Calculated properties

r²SCAN+D4 predicts that C2HO2NS2 in P-1 has a ρ_calc of 2.05 g/cc and a decomposition energy ΔEd (compound minus competing phases) of 118 meV atom⁻¹.